Relaxed structures from a DFT study of interstitial H near the interface of SiO2 on Si(001) (model 2)

They can include metastable forms and reference structures, such as a clean host or a free molecule. Learned potentials proposed many of the starting structures, and made any amorphous part.

A periodic cell (H7O84Si167, charge -1), relaxed in r2SCAN:
258
Lattice="12.1738 0 0 0 12.1738 0 0.0833 -0.0539 29.9199" pbc="T T T"
H 12.127 8.183 0.05
Si 9.076 6.954 0.195
Si 7.032 10.752 0.535
Si 4.112 5.248 0.659
O 7.856 7.934 0.65
Si 0.939 0.413 0.814
O 8.615 5.575 0.908
O 3.853 6.797 1.047
H 3.535 1.237 1.093
Si 10.07 3.013 1.092
Si 11.169 7.759 1.086
O 2.047 11.424 1.135
Si 4.919 1.766 1.21
Si 0.033 4.103 1.22
Si 10.913 11.648 1.252
Si 7.319 8.841 1.931
O 2.986 9.101 1.875
Si 6.149 0.057 2.207
Si 8.737 4.597 2.22
Si 1.137 2.337 2.296
Si 4.738 3.761 2.365
Si 3.539 7.65 2.407
Si 2.514 10.565 2.449
Si 9.923 1.152 2.478
Si 12.057 6.073 2.461
Si 10.995 9.659 2.458
Si 6.742 4.276 3.526
Si 5.588 7.999 3.496
Si 7.931 0.663 3.632
Si 9.032 9.189 3.612
Si 4.354 11.497 3.609
Si 2.96 3.005 3.677
Si 1.798 6.678 3.702
Si 10.272 5.462 3.814
Si 0.637 10.223 3.823
Si 11.649 1.813 3.872
Si 6.129 6.126 4.89
Si 3.678 1.162 4.972
Si 7.308 2.479 4.985
Si 2.391 4.838 5.048
Si 9.637 7.351 5.039
Si 4.938 9.712 5.009
Si 8.49 10.992 5.012
Si 0.049 12.106 5.126
Si 10.97 3.657 5.153
Si 1.221 8.431 5.165
Si 5.488 1.828 6.347
Si 4.29 5.478 6.305
Si 1.895 0.561 6.415
Si 9.11 3.034 6.423
Si 7.855 6.703 6.398
Si 11.5 7.886 6.429
Si 3.103 9.092 6.399
Si 6.703 10.356 6.4
Si 10.334 11.537 6.398
Si 0.615 4.269 6.482
Si 6.094 0.007 7.735
Si 4.88 3.656 7.713
Si 3.678 7.269 7.743
Si 9.736 1.19 7.758
Si 1.25 2.396 7.767
Si 8.498 4.874 7.761
Si 12.14 6.087 7.815
Si 7.276 8.526 7.766
Si 10.935 9.725 7.777
Si 2.482 10.917 7.772
Si 7.919 0.579 9.108
Si 11.584 1.771 9.114
Si 3.066 3.034 9.114
Si 6.685 4.251 9.121
Si 1.83 6.712 9.12
Si 5.461 7.915 9.132
Si 9.107 9.113 9.12
Si 0.619 10.326 9.112
Si 4.29 11.566 9.12
Si 10.317 5.457 9.154
Si 3.667 1.198 10.491
Si 7.287 2.39 10.457
Si 10.944 3.591 10.459
Si 2.44 4.87 10.456
Si 6.09 6.096 10.479
Si 9.723 7.311 10.492
Si 1.223 8.531 10.509
Si 4.864 9.752 10.495
Si 8.519 10.935 10.486
Si 12.194 12.127 10.509
Si 9.117 2.951 11.806
Si 0.6 4.241 11.786
Si 4.261 5.487 11.825
Si 7.902 6.731 11.85
Si 6.691 10.364 11.844
Si 1.862 0.55 11.876
Si 5.487 1.79 11.859
Si 11.544 7.928 11.857
Si 3.038 9.179 11.875
Si 10.358 11.488 11.862
Si 1.252 2.429 13.133
Si 8.502 4.818 13.077
Si 12.125 6.058 13.134
Si 9.699 1.116 13.201
Si 4.895 3.651 13.168
Si 3.68 7.336 13.163
Si 7.319 8.589 13.226
Si 10.973 9.711 13.323
Si 6.023 12.129 13.257
Si 2.446 10.94 13.364
Si 11.594 1.766 14.425
Si 1.788 6.735 14.405
Si 3.079 3.029 14.505
Si 6.739 4.265 14.506
Si 10.266 5.421 14.458
Si 5.484 8 14.546
Si 7.861 0.505 14.601
Si 9.115 9.161 14.692
Si 0.6 10.325 14.766
Si 4.3 11.459 14.765
Si 10.967 3.569 15.741
Si 2.541 4.97 15.704
Si 7.394 2.448 15.842
Si 6.334 6.198 15.785
Si 3.681 1.263 15.948
Si 9.367 7.109 15.859
Si 12.152 0.128 16.003
Si 1.094 8.327 15.998
Si 4.701 9.519 16.187
Si 8.463 10.963 16.169
O 7.844 6.635 16.421
Si 0.589 4.454 16.924
Si 4.269 5.973 17.025
Si 11.411 7.246 17.115
Si 10.099 0.265 17.227
Si 5.576 1.963 17.205
Si 9.355 2.588 17.166
Si 1.802 0.893 17.324
O 11.968 5.765 17.529
Si 6.688 9.906 17.496
Si 2.873 7.831 17.585
O 6.086 0.787 18.195
O 5.338 3.249 18.176
H 1.966 6.783 18.242
H 2.162 11.94 18.223
Si 1.452 2.98 18.486
O 9.155 3.352 18.636
O 11.284 7.968 18.564
Si 4.272 4.356 18.698
O 2.882 3.569 19.021
O 3.172 8.685 18.989
Si 6.041 11.561 18.991
O 9.973 10.152 19.13
Si 7.222 8.39 19.342
Si 10.52 11.652 19.38
O 6.245 7.076 19.492
O 8.789 7.894 19.5
Si 10.231 8.631 19.565
O 4.557 11.412 19.644
O 0.465 2.895 19.777
O 12.089 11.695 19.851
O 4.819 4.93 20.115
Si 8.914 3.187 20.231
O 7.103 11.659 20.225
O 7.907 1.954 20.493
O 9.675 0.045 20.649
Si 3.008 8.394 20.572
H 6.922 9.192 20.553
Si 5.364 6.348 20.659
O 2.35 0.034 20.821
Si 8.139 0.437 21.002
O 10.316 2.875 20.972
O 8.248 4.479 20.96
O 1.484 8 20.974
O 10.985 8.679 20.991
Si 3.699 11.309 20.998
O 4.095 7.279 21.067
Si 11.904 2.739 21.193
Si 0.771 12.104 21.174
O 3.331 9.778 21.34
Si 12.226 7.936 21.718
O 0.181 1.305 21.788
O 11.776 6.385 21.778
O 6.312 5.969 21.934
O 4.6 11.832 22.232
O 0.146 3.852 22.274
Si 7.35 4.772 22.287
O 0.663 10.965 22.293
H 7.946 0.316 22.451
O 6.604 3.397 22.749
Si 12.041 5.292 22.922
O 0.115 8.623 23.2
O 8.261 5.213 23.565
Si 12.23 10.203 23.56
O 1.177 5.779 23.714
Si 4.608 0.053 23.788
O 4.955 1.622 23.844
O 10.721 10.754 23.787
O 10.833 5.315 23.984
Si 6.143 2.661 24.115
O 3.146 11.921 24.416
Si 9.449 4.797 24.588
O 5.715 11.427 24.64
O 9.585 3.184 24.721
O 7.363 1.857 24.836
O 8.216 10.671 24.774
O 0.968 10.497 24.877
O 3.259 5.189 25.016
O 5.6 6.395 24.951
O 6.335 8.908 24.951
Si 9.743 11.107 25.022
O 5.567 3.791 25.108
O 9.7 0.548 25.239
Si 1.675 5.394 25.183
Si 6.737 10.419 25.349
Si 8.869 1.927 25.438
Si 4.77 5.121 25.501
Si 2.394 10.98 25.484
O 0.99 3.973 25.607
Si 6.062 7.63 25.88
O 3.324 9.711 25.873
O 9.22 5.469 26.052
O 1.312 6.615 26.194
O 10.316 10.179 26.218
O 2.922 2.446 26.587
O 7.4 7.259 26.707
O 0.463 1.552 26.811
Si 1.386 2.909 26.771
O 4.884 7.937 26.946
O 2.163 11.751 26.885
O 8.805 2.249 27.019
O 6.685 10.552 26.983
O 4.749 5.19 27.119
H 3.637 2.686 27.187
Si 8.299 6.036 27.256
Si 3.743 9.016 27.283
O 12.033 8.501 27.484
Si 1.111 7.433 27.581
Si 11.139 9.873 27.562
Si 0.914 0.229 27.667
O 7.324 4.83 27.755
O 12.016 11.209 27.847
O 2.44 8.306 27.925
O 5.447 2.938 28.074
O 1.129 3.696 28.144
Si 5.789 4.53 28.15
O 5.519 0.314 28.257
O 4.417 10.084 28.312
Si 5.841 10.885 28.355
O 9.287 0.155 28.486
Si 8.894 1.728 28.529
O 9.171 6.601 28.505
O 0.937 6.284 28.728
O 10.013 9.787 28.752
Si 5.878 1.693 29.035
O 1.279 0.746 29.162
O 7.472 1.839 29.286
Si 1.319 4.79 29.296
O 9.9 2.645 29.399
O 5.506 5.138 29.612
Si 9.399 11.095 29.575
O 2.897 4.713 29.73

A periodic cell (H7O84Si167, charge -1), relaxed in r2SCAN:
258
Lattice="12.1738 0 0 0 12.1738 0 0.0833 -0.0539 29.9199" pbc="T T T"
H 12.131 8.19 0.05
Si 9.071 6.952 0.187
Si 7.027 10.754 0.535
Si 4.118 5.262 0.664
O 7.858 7.937 0.652
Si 0.94 0.415 0.816
O 8.615 5.578 0.912
H 3.534 1.245 1.119
Si 10.064 3.016 1.089
O 3.886 6.815 1.056
Si 11.167 7.762 1.08
O 2.05 11.431 1.143
Si 4.92 1.772 1.219
Si 0.027 4.104 1.217
Si 10.912 11.651 1.256
Si 7.324 8.846 1.933
O 2.996 9.111 1.883
Si 6.151 0.062 2.212
Si 8.74 4.604 2.227
Si 1.14 2.344 2.296
Si 4.744 3.771 2.368
Si 3.551 7.662 2.415
Si 9.927 1.158 2.481
Si 12.061 6.078 2.458
Si 10.999 9.661 2.46
Si 2.519 10.573 2.457
Si 6.746 4.287 3.534
Si 5.596 8.012 3.509
Si 7.935 0.671 3.636
Si 9.038 9.197 3.617
Si 4.358 11.508 3.618
Si 2.964 3.017 3.681
Si 1.803 6.687 3.701
Si 10.279 5.471 3.818
Si 0.641 10.23 3.828
Si 11.653 1.822 3.875
Si 6.137 6.138 4.901
Si 3.684 1.176 4.979
Si 7.316 2.49 4.99
Si 9.646 7.361 5.046
Si 4.947 9.726 5.021
Si 8.499 11.003 5.018
Si 2.399 4.851 5.053
Si 0.055 12.116 5.13
Si 10.979 3.668 5.158
Si 1.23 8.44 5.171
Si 4.298 5.492 6.315
Si 1.901 0.574 6.423
Si 5.496 1.844 6.354
Si 9.12 3.046 6.428
Si 7.865 6.716 6.409
Si 11.509 7.898 6.438
Si 3.11 9.105 6.41
Si 6.713 10.373 6.41
Si 10.342 11.55 6.407
Si 0.624 4.282 6.489
Si 6.106 0.027 7.745
Si 4.891 3.672 7.723
Si 9.747 1.205 7.767
Si 1.258 2.411 7.777
Si 8.51 4.886 7.77
Si 12.151 6.1 7.826
Si 3.69 7.285 7.756
Si 7.288 8.544 7.776
Si 10.946 9.74 7.788
Si 2.491 10.933 7.783
Si 7.931 0.598 9.12
Si 11.592 1.79 9.127
Si 3.076 3.05 9.123
Si 6.699 4.263 9.133
Si 1.843 6.727 9.132
Si 5.477 7.931 9.145
Si 9.117 9.134 9.135
Si 0.627 10.345 9.126
Si 4.303 11.587 9.128
Si 10.328 5.472 9.164
Si 3.679 1.218 10.504
Si 7.301 2.405 10.477
Si 10.953 3.61 10.477
Si 2.452 4.885 10.468
Si 6.113 6.111 10.489
Si 9.736 7.33 10.499
Si 1.237 8.549 10.519
Si 4.882 9.776 10.503
Si 8.536 10.961 10.505
Si 0.029 12.148 10.525
Si 9.126 2.973 11.834
Si 0.611 4.261 11.801
Si 4.285 5.495 11.827
Si 1.87 0.579 11.888
Si 5.498 1.808 11.878
Si 7.926 6.739 11.868
Si 11.554 7.949 11.864
Si 3.057 9.205 11.88
Si 6.707 10.387 11.861
Si 10.369 11.523 11.891
Si 8.518 4.836 13.12
Si 12.138 6.084 13.142
Si 3.694 7.349 13.146
Si 9.717 1.154 13.243
Si 1.268 2.455 13.153
Si 4.913 3.671 13.19
Si 7.355 8.608 13.231
Si 6.043 -0.025 13.281
Si 10.994 9.736 13.332
Si 2.451 10.964 13.368
Si 1.817 6.739 14.387
Si 11.616 1.814 14.47
Si 3.092 3.067 14.52
Si 6.747 4.291 14.549
Si 10.3 5.425 14.491
Si 5.521 7.96 14.52
Si 7.865 0.545 14.637
Si 9.147 9.174 14.708
Si 0.612 10.364 14.777
Si 4.279 11.547 14.777
Si 2.593 5.007 15.725
Si 11.03 3.615 15.825
Si 7.404 2.485 15.897
Si 6.347 6.217 15.852
Si 9.418 7.121 15.878
Si 12.176 0.162 16.033
Si 3.693 1.34 16.012
Si 1.181 8.362 15.964
Si 4.865 9.586 16.103
Si 8.488 10.98 16.171
O 7.884 6.664 16.44
Si 0.686 4.508 17.006
Si 4.233 6.023 17.105
Si 11.511 7.306 17.131
Si 10.116 0.271 17.248
Si 9.384 2.607 17.201
Si 5.603 1.97 17.284
H 3.364 3.556 17.3
Si 3.24 8.23 17.273
Si 1.814 0.941 17.37
Si 6.761 9.883 17.541
O 12.142 5.876 17.616
O 6.176 0.697 18.117
H 2.155 11.941 18.217
O 5.355 3.123 18.396
O 11.344 8.117 18.526
Si 1.47 3.001 18.603
O 9.176 3.347 18.678
Si 4.091 4.163 18.668
O 2.987 8.591 18.866
Si 6.053 11.539 19.006
O 9.858 10.158 19.191
Si 7.275 8.308 19.33
O 8.846 7.804 19.425
Si 10.475 11.642 19.406
O 2.752 3.546 19.476
O 6.26 7.035 19.456
Si 10.231 8.641 19.55
O 4.538 11.434 19.596
O 0.249 2.835 19.694
O 12.042 11.636 19.878
O 4.765 4.901 20.017
Si 8.866 3.183 20.261
O 7.062 11.645 20.28
O 7.846 1.952 20.482
Si 2.95 8.353 20.467
H 7.032 9.123 20.545
Si 5.312 6.282 20.57
O 9.638 0.076 20.66
O 2.315 0.028 20.788
O 4.066 7.274 20.935
O 1.446 7.96 20.93
Si 3.66 11.296 20.942
Si 8.1 0.452 21.023
O 8.189 4.485 20.953
O 10.963 8.669 20.984
O 10.227 2.865 21.077
Si 11.829 2.72 21.18
O 3.282 9.754 21.194
Si 0.744 12.092 21.174
Si 12.203 7.918 21.704
O 0.15 1.296 21.772
O 11.737 6.375 21.765
O 6.223 5.941 21.894
O 0.14 3.846 22.224
O 4.548 11.761 22.208
Si 7.281 4.772 22.274
O 0.671 10.974 22.318
H 7.923 0.349 22.475
O 6.574 3.381 22.752
Si 12.004 5.268 22.895
O 0.111 8.616 23.18
O 8.196 5.229 23.55
Si 12.219 10.191 23.563
O 1.124 5.765 23.708
Si 4.576 0.014 23.755
O 4.926 1.581 23.792
O 10.706 10.738 23.788
O 10.781 5.274 23.941
Si 6.093 2.635 24.102
O 3.121 11.894 24.405
Si 9.39 4.791 24.558
O 5.692 11.397 24.606
O 9.507 3.176 24.696
O 8.195 10.642 24.765
O 7.3 1.838 24.856
O 6.306 8.886 24.948
O 0.947 10.468 24.891
O 3.217 5.215 25.015
O 5.586 6.364 24.955
Si 9.716 11.098 25.014
O 5.485 3.755 25.089
O 9.653 0.541 25.218
Si 1.631 5.399 25.177
Si 6.711 10.4 25.335
Si 8.817 1.917 25.429
Si 4.727 5.104 25.494
Si 2.374 10.965 25.485
O 0.955 3.977 25.617
Si 6.037 7.608 25.878
O 3.309 9.702 25.879
O 9.19 5.467 26.028
O 1.265 6.625 26.181
O 10.292 10.19 26.224
O 2.911 2.448 26.536
O 7.377 7.254 26.712
O 0.45 1.555 26.82
Si 1.379 2.908 26.764
O 4.858 7.914 26.943
O 2.147 11.749 26.88
O 8.788 2.241 27.012
O 6.655 10.551 26.968
H 3.629 2.65 27.146
O 4.716 5.166 27.114
Si 8.278 6.025 27.244
Si 3.725 9 27.286
O 12.008 8.504 27.487
Si 1.082 7.431 27.575
Si 11.12 9.878 27.564
Si 0.903 0.228 27.669
O 7.301 4.817 27.735
O 2.417 8.295 27.924
O 12.002 11.21 27.851
O 5.428 2.923 28.072
Si 5.768 4.516 28.139
O 1.168 3.683 28.152
O 5.494 0.302 28.266
O 4.406 10.063 28.317
Si 5.824 10.874 28.35
O 9.287 0.159 28.491
Si 8.881 1.728 28.525
O 9.152 6.585 28.498
O 0.911 6.275 28.717
O 10 9.789 28.759
Si 5.862 1.683 29.037
O 1.278 0.74 29.163
O 7.458 1.827 29.28
Si 1.315 4.792 29.296
O 9.879 2.654 29.398
O 5.498 5.132 29.601
Si 9.392 11.101 29.58
O 2.884 4.745 29.756

A periodic cell (H7O84Si167, net moment 1 μB), relaxed in r2SCAN:
258
Lattice="12.1738 0 0 0 12.1738 0 0.0833 -0.0539 29.9199" pbc="T T T"
H 12.126 8.184 0.055
Si 9.069 6.956 0.198
Si 7.027 10.756 0.533
Si 4.111 5.254 0.668
O 7.853 7.94 0.655
Si 0.937 0.414 0.817
O 8.606 5.581 0.919
H 3.532 1.24 1.111
Si 10.064 3.015 1.091
O 3.861 6.805 1.057
Si 11.164 7.761 1.087
O 2.045 11.428 1.145
Si 4.916 1.77 1.219
Si 0.027 4.105 1.22
Si 10.909 11.65 1.254
Si 7.316 8.848 1.933
O 2.985 9.105 1.885
Si 6.148 0.059 2.21
Si 8.734 4.598 2.225
Si 1.134 2.34 2.298
Si 4.736 3.765 2.373
Si 3.539 7.655 2.415
Si 9.922 1.155 2.481
Si 12.053 6.074 2.464
Si 10.993 9.661 2.461
Si 2.513 10.569 2.456
Si 6.74 4.278 3.533
Si 5.588 8.004 3.503
Si 7.93 0.665 3.635
Si 9.032 9.193 3.616
Si 4.355 11.5 3.615
Si 2.956 3.009 3.682
Si 1.795 6.68 3.705
Si 10.27 5.462 3.819
Si 0.635 10.225 3.828
Si 11.648 1.815 3.876
Si 6.129 6.13 4.896
Si 3.678 1.165 4.975
Si 7.308 2.481 4.989
Si 9.636 7.353 5.042
Si 4.939 9.715 5.016
Si 8.491 10.995 5.018
Si 2.389 4.842 5.053
Si 0.048 12.108 5.13
Si 10.969 3.658 5.158
Si 1.22 8.432 5.17
Si 5.486 1.832 6.35
Si 4.29 5.482 6.309
Si 1.897 0.561 6.418
Si 9.109 3.034 6.428
Si 7.855 6.707 6.405
Si 11.498 7.886 6.433
Si 3.102 9.095 6.405
Si 6.705 10.358 6.407
Si 10.335 11.54 6.405
Si 0.614 4.273 6.487
Si 6.091 0.011 7.736
Si 4.881 3.662 7.717
Si 3.68 7.273 7.75
Si 9.737 1.192 7.766
Si 1.253 2.398 7.767
Si 8.5 4.876 7.765
Si 12.139 6.091 7.823
Si 7.28 8.529 7.775
Si 10.934 9.725 7.782
Si 2.48 10.918 7.779
Si 7.913 0.579 9.111
Si 11.591 1.777 9.115
Si 3.067 3.038 9.115
Si 6.687 4.254 9.125
Si 1.833 6.714 9.126
Si 5.464 7.918 9.141
Si 9.11 9.117 9.134
Si 0.615 10.326 9.117
Si 4.292 11.568 9.124
Si 10.315 5.459 9.161
Si 3.665 1.202 10.489
Si 7.291 2.392 10.458
Si 10.958 3.597 10.463
Si 2.443 4.872 10.461
Si 6.097 6.098 10.486
Si 9.727 7.313 10.504
Si 1.226 8.532 10.515
Si 4.868 9.756 10.505
Si 8.509 10.94 10.496
Si 12.182 12.127 10.508
Si 9.132 2.946 11.798
Si 0.61 4.251 11.802
Si 4.271 5.478 11.826
Si 1.852 0.552 11.861
Si 5.487 1.794 11.856
Si 7.907 6.728 11.865
Si 11.553 7.926 11.867
Si 3.043 9.183 11.881
Si 6.689 10.357 11.87
Si 10.338 11.512 11.868
Si 1.242 2.417 13.127
Si 8.537 4.811 13.064
Si 9.689 1.136 13.23
Si 4.903 3.648 13.175
Si 12.156 6.071 13.167
Si 3.686 7.33 13.16
Si 7.326 8.581 13.261
Si 10.95 9.723 13.297
Si 6.037 12.144 13.265
Si 2.427 10.95 13.355
Si 11.588 1.799 14.45
Si 1.829 6.754 14.446
Si 3.073 3.007 14.482
Si 6.777 4.248 14.482
Si 10.287 5.416 14.467
Si 7.844 0.532 14.642
Si 5.483 7.934 14.568
Si 9.133 9.158 14.713
Si 0.55 10.376 14.725
Si 4.272 11.539 14.748
Si 2.548 4.923 15.689
Si 10.971 3.595 15.794
Si 6.408 6.141 15.791
Si 7.372 2.482 15.899
Si 9.42 7.097 15.871
Si 12.12 0.142 16.009
Si 3.668 1.3 15.997
Si 1.081 8.42 15.963
Si 4.853 9.623 16.111
Si 8.469 10.961 16.173
O 7.896 6.614 16.442
Si 0.622 4.464 16.961
Si 4.445 5.454 16.962
Si 11.481 7.282 17.148
Si 9.348 2.596 17.205
H 3.66 7.101 17.234
Si 10.082 0.258 17.259
Si 1.769 0.881 17.336
Si 5.587 1.898 17.288
Si 3.058 8.565 17.296
Si 6.759 9.839 17.549
O 12.17 5.863 17.587
O 6.196 0.573 18.001
H 2.133 11.918 18.222
Si 1.411 2.947 18.525
O 5.328 2.871 18.581
O 11.329 8.049 18.565
O 9.148 3.354 18.674
Si 4.311 4.111 18.823
O 2.921 8.754 18.919
Si 6.058 11.493 19.005
O 2.833 3.501 19.119
O 9.885 10.137 19.184
Si 7.267 8.276 19.329
O 6.269 6.98 19.442
Si 10.477 11.63 19.413
O 8.837 7.798 19.464
Si 10.232 8.622 19.581
O 4.542 11.444 19.605
O 0.363 2.873 19.763
O 12.048 11.649 19.871
O 4.79 4.884 20.159
Si 8.872 3.189 20.266
O 7.073 11.649 20.262
O 7.863 1.951 20.497
Si 2.945 8.419 20.509
H 6.97 9.088 20.535
Si 5.343 6.324 20.623
O 9.642 0.057 20.668
O 2.318 0.032 20.788
O 4.069 7.303 20.887
Si 8.106 0.444 21.031
O 10.26 2.873 21.033
O 8.193 4.487 20.967
O 1.458 7.993 20.975
O 10.966 8.668 21.01
Si 3.679 11.329 20.969
Si 11.853 2.724 21.212
Si 0.746 12.086 21.18
O 3.329 9.783 21.271
Si 12.207 7.925 21.741
O 0.147 1.286 21.783
O 11.765 6.373 21.777
O 6.268 5.999 21.927
O 4.571 11.837 22.208
O 0.135 3.842 22.27
Si 7.305 4.795 22.302
O 0.673 10.953 22.305
H 7.915 0.331 22.479
O 6.56 3.422 22.762
Si 12.022 5.279 22.926
O 0.105 8.619 23.213
O 8.228 5.238 23.566
Si 12.222 10.201 23.576
O 1.155 5.774 23.716
Si 4.592 0.048 23.773
O 4.933 1.617 23.826
O 10.714 10.759 23.786
O 10.802 5.307 23.97
Si 6.11 2.664 24.124
O 3.134 11.908 24.404
Si 9.417 4.803 24.587
O 5.71 11.417 24.602
O 9.543 3.19 24.709
O 7.332 1.858 24.835
O 8.206 10.661 24.768
O 6.319 8.902 24.947
O 0.96 10.493 24.89
O 3.239 5.206 25.019
O 5.591 6.383 24.961
Si 9.729 11.11 25.022
O 5.527 3.78 25.124
O 9.674 0.553 25.225
Si 1.654 5.399 25.19
Si 6.723 10.415 25.338
Si 8.841 1.93 25.435
Si 4.745 5.121 25.516
Si 2.389 10.981 25.49
O 0.969 3.978 25.611
Si 6.05 7.627 25.883
O 3.319 9.714 25.878
O 9.204 5.474 26.051
O 1.287 6.623 26.192
O 10.309 10.192 26.219
O 2.917 2.464 26.556
O 7.391 7.267 26.711
O 0.455 1.557 26.818
Si 1.38 2.912 26.77
O 4.873 7.934 26.947
O 2.16 11.763 26.884
O 8.789 2.25 27.017
O 6.661 10.564 26.969
O 4.725 5.192 27.133
H 3.626 2.656 27.179
Si 8.284 6.039 27.259
Si 3.733 9.014 27.288
O 12.019 8.505 27.487
Si 1.096 7.436 27.583
Si 11.131 9.879 27.564
Si 0.909 0.233 27.671
O 7.306 4.833 27.749
O 12.014 11.21 27.85
O 2.428 8.306 27.925
O 5.433 2.938 28.079
O 1.145 3.694 28.149
Si 5.774 4.53 28.155
O 5.503 0.316 28.263
O 4.409 10.081 28.318
Si 5.828 10.888 28.351
O 9.283 0.16 28.487
Si 8.884 1.731 28.528
O 9.159 6.598 28.509
O 0.927 6.284 28.728
O 10.005 9.793 28.754
Si 5.868 1.695 29.04
O 1.278 0.746 29.167
O 7.463 1.838 29.287
Si 1.317 4.793 29.299
O 9.888 2.651 29.399
O 5.503 5.136 29.62
Si 9.393 11.101 29.576
O 2.889 4.724 29.748
